DFT results

With r²SCAN+rVV10, we obtain for InVSe2 (Cm) a number of electrons in occupied 5s states per In atom of 1.6, an occupied In 5s band center relative to the valence band maximum of -4.01 eV, a number of electrons in occupied 5p states per In atom of 1.3, a number of electrons in occupied 3d states per V atom of 3.7, an occupied V 3d band center relative to the valence band maximum of -1.88 eV and a number of electrons in occupied 4p states per Se atom of 4.6.